DFT results

When rhombohedral Rb3Ag3As2 [No. 166] is calculated with DFT-PBE, the magnetic moment is 0.0 μB/atom.